Simulation summary

## Mg2AlTaN4 (space group Pc), (010) surface
r²SCAN results
γ<sub>surf</sub>: 1.6 J/m2

## (105) tetragonal Rb<sub>2</sub>Zn<sub>2</sub>As<sub>2</sub>Br surface (space group I4/mmm)
r²SCAN results
γ<sub>surf</sub>: 0.3 J/m2